Simulation summary

BaAg2SnS4 in I222, #23 | r2SCAN | energy above hull 0.0 meV/atom | cohesive energy 3.79 eV/atom | density 4.90 g/cm³ | formation energy with spin-orbit coupling -0.928 eV/atom [measured: density 5.003 g/cm³ (orthorhombic, single crystal, X-ray density)]